Task: estimate the hybrid DFT (HSE06) result for Ir3Pt in I4/mmm.
Answer: density of states within about 0.4 eV of the Fermi level 0.794 states/eV per atom

Task: estimate the PBEsol+DMFT result for HfTiFe2Ir2Ga2 in P-4m2.
Answer: largest lasting moment of a d shell in the paramagnet 0.138 μB and largest instantaneous moment of a d shell 1.667 μB

Task: estimate the r2SCAN+rVV10 result for a nanosheet of ZnMoF6 in C2/m (1 layer thick).
Answer: cleavage energy 0.31 J/m2

Q: What does DFT (PBEsol) give for a (10-11)-cut slab of Pt2B (~10 Å thick, outermost Pt replaced by Ni)?
A: The density of states within about 0.2 eV of the Fermi level is 0.396 states/eV per atom.

Q: What does PET-OMat-S (machine-learned potential) give for a neutral Ru vacancy in Y3Ru2Al9 in Immm (28-atom cell, from the pure elements)?
A: The defect formation energy is 2.23 eV.

Task: estimate the hybrid DFT (HSE06) result for SrCl4(100) surface in P-1 (slab thickness = 5.1 Å).
Answer: electron affinity 4.05 eV

Q: What does SevenNet-0 (machine-learned potential) give for In5PAs4 in Imm2?
A: The volume is 28.9 Å³/atom.

Task: estimate the HSE12s result for Ir2ZnGa in Fm-3m (remark: doubtful).
Answer: density of states within about 0.4 eV of the Fermi level 0.215 states/eV per atom